Computed values

With HSE06, we obtain for a native In interstitial (In_i) in indium monophosphide (charge +2, spin 1/2, about Td symmetry, nucleus: P with 4 In at 2.55 Å, 10.55 Å from the atom with the most spin, mean of 12 alike) (remark: the isotropic part lacks core polarization) a ³¹P isotropic hyperfine interaction a_iso of 7.12 MHz and a ³¹P dipolar HFC A_dip (A∥ = A_iso + 2A_dip) of 0.88 MHz.